Simulation summary

| Crystal | Symmetry | Case | Functional | Remark | Result |
|---|---|---|---|---|---|
| SrSn2Te3 | Immm | - | HSEsol | - | computed lowest direct band-gap energy E_dir 1.065 eV |
| TiTaO₄ | P2/c, monoclinic | - | DFT (PBEsol) | - | near-Fermi-level density of states (DOS, window half-width ≈ 0.4 eV) 0.449 states/eV per atom; spin polarisation in the vicinity of the Fermi level 56.50 %; largest local magnetic moment (spin contribution) 0.618 μ_B |
| HfTa₃C₄ | I4/mmm, tetragonal | vanadium substitutional on tantalum (site 1 of 2), 1 in every 12 substituted | BEEF-vdW | - | near-Fermi-level density of states (DOS, window half-width ≈ 0.4 eV) 0.309 states/eV per atom |
| Fe2Co2Ni5Au3 | Cm | - | DFT (PBEsol) | - | volume 12.3 Å^3/atom |
| Rb₂OsF₆ (110) surface | Fm3̄m, cubic | 12.2 Å thick | DFT (r2SCAN) | doubtful: the cells may be in different spin or electronic states, so their differences needn't come from the stated change | surface energy 0.03 J/m² |
| LiCuAl₂Se₄ | I4̄, tetragonal | zinc substitutional on lithium, 1 in every 8 substituted | PET-OMAD-S (machine-learned potential) | - | substitutional energy 1.40 eV |
| Ni₆Zn₂C | Fm3̄m, cubic | neutral nickel antisite on the zinc site, 36-site supercell | DFT (PBEsol) | - | near-Fermi-level density of states (DOS, window half-width ≈ 0.4 eV) 0.691 states/eV per atom; spin polarisation in the vicinity of the Fermi level -11.21 %; net spin magnetization integrated over the cell 1.207 μ_B; largest local magnetic moment (spin contribution) 0.613 μ_B |
| LiBi₄Nb₃O₁₄ | C2/c, monoclinic | neutral bismuth monovacancy (7-fold site), 44-atom cell, μi = μi(pure element) | DFT (PBEsol) | doubtful: the cell isn't fully relaxed | defect formation energy 5.63 eV |
| Ir₃Si | I4/mcm, tetragonal | zinc substitutional on silicon, 1 in every 8 substituted | DFT (r2SCAN) | - | near-Fermi-level density of states (DOS, window half-width ≈ 0.4 eV) 0.617 states/eV per atom |
| Zr2Ti2As4TeSe3 | C2 | - | DFT (PBEsol) | - | volume 19.2 Å^3/atom |
| Mn2Ni9Sb | P4/mmm | - | PBEsol+DMFT | - | largest paramagnetic-state d-shell local moment at long times 3.406 μ_B; instantaneous d-shell moment (maximum over sites) 3.595 μ_B |
| PtCuZn₃ | C2/c, monoclinic | gold substitutional on copper, 1 in every 6 substituted | vdW-DF2 | doubtful: it includes the strain energy of another functional's geometry | substitutional energy 0.05 eV |
| Sr₂CuO₂At | R3̄m, rhombohedral | neutral astatine monovacancy, 42-site supercell | DFT (r2SCAN) | - | net spin magnetization integrated over the cell 1 μ_B; largest local magnetic moment (spin contribution) 0.013 μ_B |
| MgCd₄S₃Se₂ | P1, triclinic | neutral selenium antisite on the sulfur site (next to 1 Cd and 3 Mg), 30-site supercell | HISS | - | computed widest gap in the density of states around EF 2.215 eV; computed ε(lowest unoccupied) − ε(highest occupied) 2.215 eV |
| LaFe2Si | R-3m | - | DFT (PBEsol) | - | volume 17.7 Å^3/atom |
| Ta₂ReS₅Se | Cm, monoclinic | neutral sulfur self-interstitial, 36-atom cell, μi = μi(pure element) | SCAN | doubtful: it includes the strain energy of another functional's geometry | defect formation energy 2.31 eV |